First-principles data

YRh2Bi2 in Pmmn, (010) surface, 4.7 Å film
functional: PBEsol
computed Eg: 0.00 eV